Computed values

formula & symmetry & case & method & remark & result \\
\hline
WMo3S8 & P-6m2 & -2% biaxial strain in the (0001) plane & PBE & - & hole effective mass mh* harmonically averaged over directions 0.793 m_0 \\
Pb₂TiSnO₆ & I4mm, No. 107 & ε_biax = +0.5% in the (001) plane & PBE & - & hole effective mass mh* harmonically averaged over directions 0.739 m_0; strain energy Es 0.361 meV atom⁻¹; average of the two in-plane principal stresses (tension taken as positive) 0.766 GPa \\
Al₄SbAs₃ & P4̄3m, No. 215 & - & r2SCAN & - & hole effective mass mh* harmonically averaged over directions 0.239 m_0; VRH shear modulus G 41.06 GPa; VRH-averaged elastic modulus E 102.9 GPa; single-crystal elastic constant C11 107.3 GPa; single-crystal elastic constant C12 50.63 GPa \\
Sr₂ZrPbO₆ & P4mm, No. 99 & - & PBE & doubtful & hole effective mass mh* harmonically averaged over directions 1.758 m_0 \\
antifluorite dilithium telluride & Fm3̄m, No. 225 & - & LDA & - & hole effective mass mh* harmonically averaged over directions 0.458 m_0 \\
Sc3Ga2N5 & C2/m & - & PBE & - & hole effective mass mh* harmonically averaged over directions 0.461 m_0; VRH shear modulus G 117.3 GPa; VRH-averaged elastic modulus E 292.9 GPa \\
zirconium chloride (ZrCl₄) & P2/c, No. 13 & - & PBE+D3(BJ) & doubtful & hole effective mass mh* harmonically averaged over directions 1.854 m_0 \\
Cd6ZnS7 & I-4m2 & -3% biaxial strain in the (110) plane & LDA & - & hole effective mass mh* harmonically averaged over directions 0.263 m_0; strain energy Es 8.292 meV atom⁻¹; average of the two in-plane principal stresses (tension taken as positive) -1.851 GPa \\
LaOH & Fddd, No. 70 & at 12 GPa & r2SCAN+SOC & - & hole effective mass mh* harmonically averaged over directions 1.201 m_0 \\
Cu₂GaAlO₄ & P3̄m1, No. 164 & - & PBE & doubtful & hole effective mass mh* harmonically averaged over directions 2.132 m_0 \\
Mg₂CdZn₃O₆ & Cm, No. 8 & - & PBE & doubtful: the differences between the cells may be largely numerical noise or rounding & hole effective mass mh* harmonically averaged over directions 0.719 m_0 \\
H₂ZnSO₅ & P1̄, No. 2 & ε_biax = -1.2% in the (100) plane & mBJ & doubtful: the differences between the cells may be largely numerical noise or rounding & hole effective mass mh* harmonically averaged over directions 2.132 m_0 \\
KNaO & F4̄3m, No. 216 & - & WC & doubtful & hole effective mass mh* harmonically averaged over directions 4.051 m_0 \\
Mg₂CaHgO₄ & R3m, No. 160 & at 10 GPa & PBE+D3(BJ) & doubtful & hole effective mass mh* harmonically averaged over directions 1.516 m_0 \\
HgZn₇SeTe₇ & Pm, No. 6 & +2% [001] uniaxial strain, lateral dimensions fixed & r2SCAN & - & hole effective mass mh* harmonically averaged over directions 0.261 m_0; strain energy Es 3.390 meV atom⁻¹; stress along the uniaxial loading direction (positive for tension) 1.927 GPa \\
SnGeSi₂O₈ & Pm, No. 6 & - & revPBE+D3(BJ) & - & hole effective mass mh* harmonically averaged over directions 1.464 m_0 \\
monoclinic hafnium(IV) oxide & P2₁/c, No. 14 & ε_biax = -1.5% in the (100) plane & PBE & doubtful & hole effective mass mh* harmonically averaged over directions 2.419 m_0 \\
MgZnO₂ & R3̄m, No. 166 & +1.2% uniaxial strain parallel to [0001] & PBEsol & - & hole effective mass mh* harmonically averaged over directions 1.071 m_0 \\
WMoO₆ & - & two-dimensional crystal, +0.5% uniaxial strain along the shortest lattice vector & revTPSS & - & hole effective mass mh* harmonically averaged over directions 1.185 m_0 \\
LiNbO₂S & Cc, No. 9 & - & PBEsol & doubtful & hole effective mass mh* harmonically averaged over directions 0.755 m_0 \\
ScInAl₂N₄ & P1, No. 1 & P1 configuration, 67% heteroatomic pairs & MS2 & doubtful & hole effective mass mh* harmonically averaged over directions 1.195 m_0 \\
Cs₂SrV₄O₁₂ & P4/mmm, No. 123 & +1.5% uniaxial strain parallel to [001] & r2SCAN & - & hole effective mass mh* harmonically averaged over directions 3.036 m_0; strain energy Es 0.757 meV atom⁻¹; stress along the uniaxial loading direction (positive for tension) 0.961 GPa \\
Cu₂InAlTe₄ & I4̄, No. 82 & - & optB88-vdW & - & hole effective mass mh* harmonically averaged over directions 0.132 m_0 \\
ScLuIn₂O₆ & P3̄m1, No. 164 & - & WC & doubtful & hole effective mass mh* harmonically averaged over directions 1.186 m_0 \\